formula	space group	method	energy of mixing ΔE<sub>mix</sub> (reference states: Rb<sub>4</sub>SeTe and K<sub>4</sub>SeTe, both in space group R-3m) [meV per atom]
K<sub>3</sub>RbSeTe	R3m	RPA@r2SCAN	0.727
ordered K₀.₅Rb₁.₅Se₀.₅Te₀.₅	R3m	mBEEF	10.80
K2Rb2SeTe	R3m	LDA	8.539